## β-Si3N4(0001) with 6.0 NH2 and 6.0 NH per nm², band of the twist of NH2 bonded to two Si (mixed with the Mo-N stretch of N bonded to Mo and Si; one mode per cell) at the reacting site after the step N-MoF5* + NH3 → N-MoF4(NH2)* + HF (earlier: MoF6 binds at N-H and loses F as HF; one surface proton had also moved), 1.5 nm² cell
r²SCAN+rVV10 results
remark: the product may have lower forms
fraction of the band's vibrational character from the assigned motion: 60 %

## hydroxylated monoclinic HfO2(-111), with 2.3 terminal OH and 2.3 bridging OH per nm², band of the antisymmetric Hf-O stretch of O bonded to three Hf and Si (one mode per cell) at the reacting site after the step O-H* + SiH3(NSi2H6) → O-SiH3* + disilazane, 1.3 nm² cell
r²SCAN+rVV10 results
remark: the product may have lower forms; less sure, as it couples to atoms that were held
fraction of the band's vibrational character from the assigned motion: 56 %

## hydroxylated α-cristobalite SiO<sub>2</sub>(101) (single silanols, 4.9 OH/nm²), band of the bend of OH bonded to Si (mixed with the Si-O stretch of OH bonded to Si; motion of the slab's own bonds; 5 modes per cell) at the reacting site after the step Zr-O-H* + HfCl4 → Zr-O-HfCl3* + HCl (earlier: ZrCl4 binds at O-H and loses Cl as HCl, then H2O replaces the grafted group's Cl with OH, releasing HCl (three times)), simulation cell of 1.6 nm²
r²SCAN+rVV10 results
remark: the product may have lower forms
fraction of the band's vibrational character from the assigned motion: 53 %

## bare Ru(0001), band of the rock of CH3 bonded to C (mixed with the symmetric N-C stretch of CH bonded to two C and N; the 4th highest in wavenumber of 5 such; one mode per cell) at the reacting site after the step SiH3(NiPr2) → SiH3* + NiPr2*, 1.0 nm² cell
r²SCAN+rVV10 results
remark: the product may have lower forms
fraction of the band's vibrational character from the assigned motion: 58 %

## clean Si0.5Ge0.5(001)-2×1, band of the rock of SiH2 bonded to C and Si (mixed with the motion of the slab's own bonds; Si-Si stretch of SiH2 bonded to C and Si; one mode per cell) at the reacting site after the step SiH3CH3(g) → SiH2CH3* + H* (at the two atoms of one dimer (bare Si and bare Si)), 2.5 nm² cell
r²SCAN+rVV10 results
remark: the product may have lower forms
fraction of the band's vibrational character from the assigned motion: 49 %

## Ir(111) + 1/4 ML O (fcc hollows, 2×2), band of the bend of CH bonded to two C and Ru (mixed with the C-C stretch of CH bonded to two C and Ru; the 2nd highest in wavenumber of 6 such; one mode per cell) at the reacting site after the step Ru(EtCp)2 → C14H17Ru* + H* (Ru(EtCp)2 dissociates at a C-H bond of an ethyl's CH3), simulation cell of 1.0 nm²
r²SCAN+rVV10 results
remark: the product may have lower forms
fraction of the band's vibrational character from the assigned motion: 48 %

## hydroxylated alpha-Al<sub>2</sub>O<sub>3</sub> (0001) carrying 15.3 × 10¹⁴ bridging OH/cm², band of the scissor of CH2 bonded to C and Ru (one mode per cell) at the reacting site after the step Ru(dmbd)(CO)3 → Ru(dmbd)(CO)2* + CO (dmbd = 2,3-dimethylbutadiene), simulation cell of 1.4 nm²
r²SCAN+rVV10 results
remark: the product may have lower forms
fraction of the band's vibrational character from the assigned motion: 69 %

## otherwise H-terminated Ge(110), band of the antisymmetric stretch of H bonded to B and Ge (one mode per cell) at the reacting site after the step B2H6(g) → BH3* + BH3(g) (at two bonded surface atoms (bare Ge and bare Ge)), simulation cell of 1.4 nm²
r²SCAN+rVV10 results
remark: the product may have lower forms
fraction of the band's vibrational character from the assigned motion: 75 %

## pristine Si(001)(2×1), band of the twist of BH2 bonded to C and Si (one mode per cell) at the reacting site after the step BH3(g) → BH2* + H* (at the two atoms of one dimer (bare Si and bare C)), simulation cell of 2.4 nm²
r²SCAN+rVV10 results
remark: the product may have lower forms
fraction of the band's vibrational character from the assigned motion: 75 %

## OH-terminated amorphous InGaZnO<sub>4</sub> (6.9 OH nm⁻²), band of the In-O stretch of OH bonded to Ga and In (mixed with the bend of OH bonded to Ga and In; one mode per cell) at the reacting site before the step O-H* + O-AlCl2* → (O)2AlCl* + HCl (earlier: AlCl3 monomer binds at O-H and loses Cl as HCl), simulation cell of 1.2 nm²
r²SCAN+rVV10 results
remark: one small patch, and a learned potential made the glass; other bonds also changed, which the equation doesn't show; less sure, as it couples to atoms that were held
fraction of the band's vibrational character from the assigned motion: 55 %

## bare W(110), band of the bend of CH bonded to two C and two W (mixed with the bend of CH bonded to two C and W; the 5th highest in wavenumber of 5 such; one mode per cell) at the reacting site after the step RuCp2 → Ru(C5H5)* + C5H5*, 1.1 nm² cell
r²SCAN+rVV10 results
remark: the product may have lower forms
fraction of the band's vibrational character from the assigned motion: 38 %

## otherwise clean Si0.25Ge0.75(001)-2×1, band of the bend of SiH bonded to two Ge and Si (mixed with the bend of SiH bonded to three Ge; the higher in wavenumber of 2 such; one mode per cell) at the reacting site before the step H* + H* → H2(g) (at neighbouring atoms of two dimers in one row (Si-H and Si-H)), simulation cell of 2.5 nm²
r²SCAN+rVV10 results
fraction of the band's vibrational character from the assigned motion: 79 %